Computed values

Task: estimate the PBEsol result for Ni2Au3CuSn6 (P-31c) (at 8 GPa).
Answer: atomic volume 18.3 Å^3/atom